First-principles data

crystal; case; functional; average number of bonds to the surface [per molecule]
clean Ta(110) single-crystal surface; ordered monolayer of the phosphonic acid C8H19O3P (R-PO(OH)2 → RPO3H* + ½ H2, R = octyl), 2-molecule cell, 5.21 molecules/nm²; rev-vdW-DF2; 3